Calculated properties

Task: estimate the HSE06 on r²SCAN geometries result for an O atom (bonded to 1 In, 1 Ga and 2 Zn at 1.95 to 2.37 Å) in amorphous InGaZnO4 cooled from the melt at 270 K/ps (pristine, quenched model 4) (remark: such values missed their lab check; a learned potential made the glass).
Answer: quadrupole coupling C_Q of ¹⁷O -2.74 MHz

Task: estimate the HSE06 on r²SCAN geometries result for an O atom (bonded to 1 In and 1 Ga at 1.78 to 2.05 Å) in a-In–Ga–Zn–O with cation ratio In:Ga:Zn = 4:2:3 (pristine, quenched model 4) (remark: such values missed their lab check; a learned potential made the glass).
Answer: quadrupole coupling C_Q of ¹⁷O 5.14 MHz

Q: What does r²SCAN with semicore states give for an O atom (bonded to 3 In and 1 Zn at 1.86 to 2.23 Å) in amorphous In-Ga-Zn oxide (In:Ga:Zn = 5:1:3) (defect-free, quenched sample 1) (remark: such values missed their lab check; a learned potential made the glass)?
A: The quadrupole coupling C_Q of ¹⁷O is -1.72 MHz.

Q: What does r²SCAN with semicore states give for an O atom (bonded to 3 In and 1 Zn at 2.04 to 2.14 Å) in amorphous ternary oxide containing indium and zinc in a mole ratio of 1 to 3 (pristine, quenched model 1) (remark: such values missed their lab check; a learned potential made the glass)?
A: The quadrupole coupling C_Q of ¹⁷O is -1.78 MHz.

Q: What does LAK on r²SCAN geometries give for an O atom (bonded to 1 In and 3 Zn; 3.22 Å from the defect) at an O vacancy holding one H (charge +1; as H on metal; the missing O was bonded to 1 Ga and 2 Zn; nearest metals Zn at 1.7 Å, Zn at 1.8 Å, Ga at 2.6 Å, Zn at 3.1 Å and Ga at 3.2 Å) in amorphous In-Ga-Zn oxide (In:Ga:Zn = 1:1:2) (remark: such values missed their lab check; a learned potential made the glass)?
A: The quadrupole coupling C_Q of ¹⁷O is -2.99 MHz.

Q: What does HSE06 on r²SCAN geometries give for an O atom (bonded to 2 In and 2 Zn; 3.12 Å from the defect) at interstitial H (charge +1; as a hydroxyl; nearest metals In at 2.6 Å, In at 2.7 Å, In at 2.8 Å, Ga at 2.8 Å and In at 2.9 Å) in amorphous In-Ga-Zn oxide (In:Ga:Zn = 3:1:2) (remark: such values missed their lab check; a learned potential made the glass)?
A: The quadrupole coupling C_Q of ¹⁷O is 2.87 MHz.

Q: What does r²SCAN with semicore states give for an O atom (bonded to 1 In and 3 Zn at 1.90 to 2.22 Å) in amorphous ternary oxide containing indium and zinc in a mole ratio of 1 to 5 (pristine, quenched model 1) (remark: such values missed their lab check; a learned potential made the glass; the sign means little, as η is near 1)?
A: The quadrupole coupling C_Q of ¹⁷O is 2.91 MHz.

Q: What does LAK on r²SCAN geometries give for an O atom (bonded to 2 In and 1 Ga; 3.15 Å from the defect) at interstitial H (charge -1; as H on metal; nearest metals Ga at 1.6 Å, Zn at 2.4 Å, In at 2.7 Å, In at 3.3 Å and In at 3.3 Å) in a-In–Ga–Zn–O with cation ratio In:Ga:Zn = 2:1:1 (remark: such values missed their lab check; a learned potential made the glass; usually not the lowest form at this charge)?
A: The quadrupole coupling C_Q of ¹⁷O is 4.86 MHz.

Task: estimate the LAK on r²SCAN geometries result for an O atom (bonded to 1 In, 1 Ga and 2 Zn; 3.67 Å from the defect) at an O vacancy (charge +2; the missing O was bonded to 1 Ga and 3 Zn; nearest metals Zn at 2.2 Å, Zn at 2.4 Å, Ga at 2.4 Å, Zn at 2.6 Å and Ga at 3.1 Å) in a-In–Ga–Zn–O with cation ratio In:Ga:Zn = 1:1:4 (remark: such values missed their lab check; a learned potential made the glass).
Answer: quadrupole coupling C_Q of ¹⁷O -3.95 MHz

Task: estimate the DFT-r2SCAN result for an O atom (bonded to 2 In and 1 Zn; to 3 In and 1 Zn without the defect; 3.00 Å from the defect) at an O vacancy holding one H (charge +1; as H on metal; the missing O was bonded to 3 In; nearest metals In at 2.1 Å, In at 2.3 Å, In at 2.4 Å, In at 2.9 Å and Zn at 3.2 Å) in a-In–Ga–Zn–O with cation ratio In:Ga:Zn = 10:1:1 (remark: such values missed their lab check; a learned potential made the glass).
Answer: quadrupole coupling C_Q of ¹⁷O 4.30 MHz and field-gradient asymmetry η 0.14

Q: What does LAK on r²SCAN geometries give for an O atom (bonded to 3 In and 1 Zn; 3.75 Å from the defect) at interstitial H (charge -1; as a hydroxyl; nearest metals In at 2.7 Å, In at 2.8 Å, In at 2.8 Å, In at 2.8 Å and In at 2.9 Å) in amorphous ternary oxide containing indium and zinc in a mole ratio of 5 to 1 (remark: such values missed their lab check; a learned potential made the glass; metals trap two of the electrons, and in HSE06 such forms are almost never as stable as charge +1; includes a lasting rearrangement of the glass; the sign means little, as η is near 1)?
A: The quadrupole coupling C_Q of ¹⁷O is 3.07 MHz.

Task: estimate the LAK on r²SCAN geometries result for an O atom (bonded to 2 In and 2 Zn at 2.03 to 2.21 Å) in amorphous ternary oxide containing indium and zinc in a mole ratio of 1 to 1 (pristine, quenched model 1) (remark: such values missed their lab check; a learned potential made the glass).
Answer: quadrupole coupling C_Q of ¹⁷O 2.20 MHz

Q: What does LAK on r²SCAN geometries give for an O atom (neighbours Ga at 1.82 Å (which has 4 O), Ga at 1.94 Å (3 O), Ga at 1.96 Å (5 O); 2.8 Å from the defect) at an O vacancy (charge 0; the missing O was bonded to 3 Ga; nearest metals Ga at 1.5 Å, Ga at 1.7 Å, Ga at 2.7 Å, Zn at 3.1 Å and Zn at 3.2 Å) in amorphous ternary oxide containing gallium and zinc in a mole ratio of 1 to 1 (remark: such values missed their lab check; a learned potential made the glass)?
A: The quadrupole coupling C_Q of ¹⁷O is 5.67 MHz and the field-gradient asymmetry η is 0.42.

Task: estimate the LAK on r²SCAN geometries result for an O atom (bonded to 4 Zn; 3.62 Å from the defect) at an O vacancy (charge +2; the missing O was bonded to 1 Ga and 3 Zn; nearest metals Zn at 1.9 Å, Zn at 2.4 Å, Ga at 2.8 Å, Zn at 3.0 Å and Zn at 3.1 Å) in amorphous In-Ga-Zn oxide (In:Ga:Zn = 1:3:6) (remark: such values missed their lab check; a learned potential made the glass).
Answer: quadrupole coupling C_Q of ¹⁷O 2.17 MHz

Task: estimate the HSE06 on r²SCAN geometries result for an O atom (bonded to 1 In, 2 Ga and 1 Zn; 3.89 Å from the defect) at interstitial H (charge -1; as a hydroxyl; nearest metals Zn at 2.5 Å, In at 2.7 Å, In at 2.8 Å, Ga at 2.9 Å and Zn at 2.9 Å) in amorphous In-Ga-Zn oxide (In:Ga:Zn = 2:2:1) (remark: such values missed their lab check; a learned potential made the glass; it may ionize in a larger cell; metals trap two of the electrons, and in HSE06 such forms are almost never as stable as charge +1; includes a lasting rearrangement of the glass).
Answer: quadrupole coupling C_Q of ¹⁷O -1.46 MHz

Task: estimate the LAK on r²SCAN geometries result for an O atom (bonded to 4 In at 2.13 to 2.25 Å) in a-In–Ga–Zn–O with cation ratio In:Ga:Zn = 2:1:3 (pristine, quenched model 1) (remark: such values missed their lab check; a learned potential made the glass).
Answer: quadrupole coupling C_Q of ¹⁷O -1.62 MHz